Simulation summary

InGaZnO4 (R3m) doped with tantalum to 4.9×10²⁰ atoms/cm³ (4% of the gallium sites), crystal with Ga and Zn in separate layers, periodic array of neutral dopants, at the undoped r2SCAN lattice, no spin-orbit coupling / TASK on r2SCAN geometries (remark: the same calculation in HSE06 missed its lab check) / rigid-band blue shift of the absorption edge of the undoped host at the same electron density 1.058 eV / optical mass m_opt of the unperturbed host bands filled to the same electron concentration 0.424 m_e / unscreened plasma energy of the undoped host in the rigid-band approximation at the same electron concentration 1.79 eV
H-doped rutile GeO2 (P42/mnm) with 2.08% of the O sites substituted (1.5×10²¹ cm⁻³), periodic array of neutral dopants, at the undoped r2SCAN lattice, no spin-orbit coupling / HSE06 on r2SCAN geometries (remark: this method missed its lab check) / rigid-band blue shift of the absorption edge of the undoped host at the same electron density 1.543 eV / optical mass m_opt of the unperturbed host bands filled to the same electron concentration 0.471 m_e / unscreened plasma energy of the undoped host in the rigid-band approximation at the same electron concentration 2.09 eV
GaAlAs2:Zn (P-4m2, [Zn] = 6.8×10²⁰ cm⁻³, 6.25% of Al sites), ordered alloy, periodic array of neutral dopants, at the undoped r2SCAN lattice, no spin-orbit coupling / DFT (r2SCAN) (remark: the same calculation in HSE06 missed its lab check) / ΔE_BM (pristine host, rigid-band model, equal hole density) 0.266 eV / m_opt (pristine host, rigid-band model, equal hole density) 0.484 m_e / unscreened plasma energy of the undoped host in the rigid-band approximation at the same hole concentration 1.40 eV
Ge (Fd-3m) with Be on 1.56% of the Ge sites (6.8×10²⁰ cm⁻³), periodic array of neutral dopants, at the undoped r2SCAN lattice, no spin-orbit coupling, conduction band edge taken at L / HSE06 on r2SCAN geometries (remark: this method missed its lab check) / absorption-edge blueshift for the pristine host with as many holes and a uniform compensating background 0.837 eV / hole optical mass in the jellium-doped pure host at equal carrier density 0.315 m_e / unscreened plasma energy of the undoped host at the same hole concentration with a jellium background 2.45 eV
bulk AlN (P63mc) in which oxygen occupies 2.78% of the nitrogen positions (impurity density 1.3×10²¹ cm⁻³), periodic array of neutral dopants, at the undoped r2SCAN lattice, no spin-orbit coupling / HSE06 on r2SCAN geometries (remark: this method missed its lab check) / rigid-band blue shift of the absorption edge of the undoped host at the same electron density 0.921 eV / optical mass m_opt of the unperturbed host bands filled to the same electron concentration 0.478 m_e / unscreened plasma energy of the undoped host in the rigid-band approximation at the same electron concentration 1.96 eV
Sb-site-doped GaSb (F-43m) with 2.7×10²⁰ Te atoms per cm³ (1.56% of that sublattice), periodic array of neutral dopants, at the undoped r2SCAN+rVV10 lattice, no spin-orbit coupling / TASK on r2SCAN geometries (remark: the same calculation in HSE06 missed its lab check) / rigid-band blue shift of the absorption edge of the undoped host at the same electron density 0.464 eV / optical mass m_opt of the unperturbed host bands filled to the same electron concentration 0.160 m_e / unscreened plasma energy of the undoped host in the rigid-band approximation at the same electron concentration 1.54 eV
Ge (Fd-3m) with V on 1.56% of the Ge sites (6.8×10²⁰ cm⁻³), periodic array of neutral dopants, at the undoped r2SCAN lattice, no spin-orbit coupling, conduction band edge taken at L / HSE06 on r2SCAN geometries (remark: this method missed its lab check) / absorption-edge blueshift for the pristine host with as many holes and a uniform compensating background 0.576 eV / hole optical mass in the jellium-doped pure host at equal carrier density 0.289 m_e / unscreened plasma energy of the undoped host at the same hole concentration with a jellium background 1.80 eV
Sb-site-doped InSb (F-43m) with 4.5×10²⁰ Si atoms per cm³ (3.12% of that sublattice), periodic array of neutral dopants, at the undoped r2SCAN+rVV10 lattice, no spin-orbit coupling / TASK on r2SCAN geometries (remark: the same calculation in HSE06 missed its lab check) / ΔE_BM (pristine host, rigid-band model, equal hole density) 0.407 eV / m_opt (pristine host, rigid-band model, equal hole density) 0.362 m_e / unscreened plasma energy of the undoped host in the rigid-band approximation at the same hole concentration 1.31 eV
I-substituted ZnO (P63mc, O-site dopant fraction 1.39%, dopant density 5.9×10²⁰ cm⁻³), periodic array of neutral dopants, at the undoped r2SCAN lattice, no spin-orbit coupling / LAK on r2SCAN geometries (remark: the same calculation in HSE06 missed its lab check) / rigid-band blue shift of the absorption edge of the undoped host at the same electron density 0.923 eV / optical mass m_opt of the unperturbed host bands filled to the same electron concentration 0.398 m_e / unscreened plasma energy of the undoped host in the rigid-band approximation at the same electron concentration 1.43 eV
γ-InSe (R3m) with Br on 2% of the Se sites (3.4×10²⁰ cm⁻³), bulk layered crystal, periodic array of neutral dopants, site beside 3 In (in its layer's upper half, along z), at the undoped r2SCAN+rVV10 lattice, site symmetry 3m, no spin-orbit coupling / TASK on r2SCAN+rVV10 geometries (remark: the same calculation in HSE06 missed its lab check; another form is close in energy, and other methods may prefer it) / rigid-band blue shift of the absorption edge of the undoped host at the same electron density 0.752 eV / optical mass m_opt of the unperturbed host bands filled to the same electron concentration 0.362 m_e / unscreened plasma energy of the undoped host in the rigid-band approximation at the same electron concentration 1.14 eV